Simulation summary

r2SCAN+rVV10 run on a-Si3N4 with an areal density of 4.3 per nm² for NH2 and 4.3 per nm² for NH, reaction N-H* + WOCl4 → N-WOCl3* + HCl, A = 1.16 nm² per cell (remark: its edge-sharing tetrahedra may be unusually reactive; one patch of a glass that a learned potential made; the slab has a lower form) finished: W–N bond length of the newly formed bond in the product = 1.88 Å